Simulation summary

With HSE06 on r2SCAN geometries, we obtain for an In atom (bonded to 5 O; 2.63 Å from the defect) at an O vacancy holding two H (charge +2; as one H on metal and a hydroxyl; the missing O was bonded to 3 In and 1 Zn; nearest metals In at 1.8 Å, Zn at 2.0 Å, In at 2.4 Å, In at 2.6 Å and Ga at 3.5 Å) in amorphous InGaZnO4 (remark: such values missed their lab check, which had only other elements; a learned potential made the glass; includes a lasting rearrangement of the glass) a nuclear quadrupole interaction constant C_Q(¹¹⁵In) of 260 MHz.